Formula  Symmetry  Method  net magnetization [μB/atom]
LiNiH$_2$  R-3m, #166  r2SCAN meta-GGA  0.00